DFT results

Crystal  Symmetry  Case  Theory  Mean atomic volume [Å³ per atom]
Au1 Mn3 Zn2  No. 65  +1.6% uniaxial strain along [001]  PBEsol  13.8